Calculations on SiI₄ on an a-SiO₂ surface with an OH density of 4.1 nm⁻² (molecular adsorption, coverage 0.69 nm⁻²) with r2SCAN+rVV10 (remark: one small patch, and a learned potential made the glass; the surface is metastable, as it has a lower form) yield a substrate deformation energy E_def,sub of 0.03 eV, a distortion energy of the adsorbate, E_dist,ads of 0.01 eV, an adsorbate-surface interaction energy relative to the deformed fragments of -0.83 eV, a dispersion component of the adsorption energy from the nonlocal correlation functional of -0.57 eV, a ΔZPVE upon adsorption of 0.01 eV and a highest harmonic vibrational frequency of the adsorbate of 416 cm^-1.